non-spin-polarized r2SCAN+rVV10//rev-vdW-DF2 run on the reaction Ir(C2H4)* → Ir* + C2H4* on Ir(211) (remark: the same calculation in rev-vdW-DF2 missed its lab check; these minima needn't be the lowest) finished: Ea (forward, from the last local minimum before the TS) = 0.145 eV, reverse barrier from the local minimum just after the transition state = 0.277 eV
non-spin-polarized r2SCAN+rVV10//rev-vdW-DF2 run on CH2CHC(O)CHCHCCH + O → CHCHC(O)CHCHCCH + OH reaction with all species adsorbed on Mo(110) (remark: the same calculation in rev-vdW-DF2 missed its lab check; these minima needn't be the lowest) finished: Ea (forward, from the last local minimum before the TS) = 1.259 eV, reverse barrier from the local minimum just after the transition state = 0.394 eV
non-spin-polarized r2SCAN+rVV10//rev-vdW-DF2 run on reaction CH3N(CH3)CHCHN(CH3)CH3* → CH3N(CH2)CHCHN(CH3)CH3* + H* on δ-Ni2Si(100) (remark: the same calculation in rev-vdW-DF2 missed its lab check; these minima needn't be the lowest) finished: Ea (forward, from the last local minimum before the TS) = 0.462 eV, reverse barrier from the local minimum just after the transition state = 0.522 eV
non-spin-polarized r2SCAN+rVV10//rev-vdW-DF2 run on reaction C2H2* → 2 CH* on TaSi2(10-12) (remark: the same calculation in rev-vdW-DF2 missed its lab check; these minima needn't be the lowest) finished: Ea (forward, from the last local minimum before the TS) = 0.716 eV, reverse barrier from the local minimum just after the transition state = 1.139 eV